DFT results

With DFT (PBEsol), we obtain for a RhAgO₂(10-10) slab (space group P6₃/mmc) (film 10.6 angstroms in thickness) an ionization potential of 4.7 eV.
With DFT (PBE), we obtain for the point defect Ag_Ni (site 2 of 2) in Ni₄CoSi₁₀ (space group Immm) (1 in every 8 substituted) a density of states within about 0.4 eV of the Fermi level of 0.272 states/eV per atom.
Calculations on ordered Ge₀.₇₅Si₀.₂₅ (space group C2/m) with DFT (r2SCAN) yield a computed band gap of 0.6 eV.
With DFT (r2SCAN), we obtain for MoWAl (space group I4mm) a volume of 16 Å³ per atom.
With DFT (PBE), we obtain for the (010) surface of CoTe2 (space group Pnnm) (12.4 Å film) a density of states within about 0.2 eV of the Fermi level of 0.461 states/eV per atom.
Calculations on a B₂NP(11-20) slab (space group R3m) (film 7.2 angstroms in thickness) with DFT (PBEsol) (remark: doubtful: the gap is so narrow that the bands may be crossed or inverted) yield a computed band gap of 0.1 eV.
Calculations on the (10-10) facet of ZrN (zirconium mononitride) (space group P6₃/mmc) (film 5.5 angstroms in thickness) with DFT (PBEsol) yield a surface energy of 2.3 J/m².
Calculations on B2 AgMg (space group Pm-3m) with DFT (r2SCAN) yield a density of states within about 0.4 eV of the Fermi level of 0.264 states/eV per atom.
Calculations on Ta3NbO10 (space group Pm) with DFT (PBE) yield a lattice constant a of 3.927 Å, a lattice constant b of 3.863 Å, a lattice constant c of 13.10 Å and a β of the conventional cell of 90.05 °.
Calculations on Ga₂CO (space group P3m1) with DFT (PBEsol) yield a density of states within about 0.4 eV of the Fermi level of 0.103 states/eV per atom.
With DFT (LDA), we obtain for a monoclinic zirconium oxide(010) slab (space group P2₁/c) (film 7.8 angstroms in thickness) (remark: doubtful: it includes the strain energy of another functional's geometry) a surface energy of 2.7 J/m². Experiment gives ZrO2 (monoclinic, P21/c) a mean surface energy of 3.4 J/m² (surface enthalpy, anhydrous surface, averaged over facets, calorimetry on nanoparticles).
With DFT (r2SCAN), we obtain for the neutral point defect V_Sc (site 2 of 3) in ordered In₀.₅Sc₀.₅N (space group Cm) (36-atom host supercell) a mean outward shift of the defect site's first shell of neighbours of 0.239 Å and a largest shift of a host atom of 0.300 Å.
Calculations on a L10 CuNi(110) slab (space group P4/mmm) (film 7.0 angstroms in thickness) with DFT (PBEsol) (remark: doubtful) yield a density of states within about 0.2 eV of the Fermi level of 1.332 states/eV per atom.
Calculations on an omega-phase zirconium(0001) slab (film 5.2 angstroms in thickness) with rVV10 yield a computed band gap of 0.0 eV. When bulk Zr (ω, P6/mmm) is measured, the band gap is 0 eV (a metal, no gap).
With DFT (r2SCAN), we obtain for a CuAg(110) slab (space group P4/nmm) (film 5.9 angstroms in thickness) a surface energy of 1.2 J/m².
With vdW-DF-cx, we obtain for a 2D form of CdCl2-type cobalt dichloride (2-layer-thick film) a largest spin moment on one atom of 2.459 μB.
With SevenNet-l3i5 (machine-learned potential), we obtain for a SnMgSTe(11-20) slab (space group R3m) (film 10.1 angstroms in thickness) a surface energy of 0.3 J/m².
With r²SCAN+rVV10, we obtain for Ga₂O₃ (gallia) (space group Ia-3) an energy of formation of -2.1 eV per atom. In the lab, Ga2O3 (C2/m) shows a formation enthalpy of -2.2377 eV/atom.
With DFT (r2SCAN), we obtain for an ordered PbSe₀.₅Te₀.₅(001) slab (space group P-1) (film 21.8 angstroms in thickness) a mean distance to the nearest neighbour of 3.050 Å, a distance between the film's outermost nuclei of 21.05 Å and a shortest distance between two atoms of 2.879 Å.
With hybrid DFT (HSE06), we obtain for the point defect Bi_Te (next to 2 Cd, 1 Mg and 1 Zn) in ordered Mg₀.₂₅Cd₀.₅Zn₀.₂₅Te (space group Amm2) (1 in every 16 substituted) (remark: doubtful) a net spin moment of the cell of 1 μB.
With DFT (PBE), we obtain for ordered Ba₀.₅Sr₀.₅Au₅ (space group P6/mmm) (remark: doubtful: it includes the strain energy of another functional's geometry) an energy of formation of -0.4 eV per atom.
With DFT (r2SCAN), we obtain for NiRuBaAs₂ (space group I-4m2) a lattice constant a of 3.961 Å and a lattice constant c of 13.14 Å.
With WC, we obtain for a WZrC₂(11-20) slab (space group P-6m2) (film 7.6 angstroms in thickness) (remark: doubtful: it includes the strain energy of another functional's geometry) a surface energy of 2.8 J/m².
Calculations on the point defect As_Se in wurtzite zinc(II) selenide (space group P6₃mc) (with 5.56% arsenic) with AM05 (remark: doubtful) yield a net spin moment of the cell of 0.188 μB and a largest spin moment on one atom of 0.056 μB.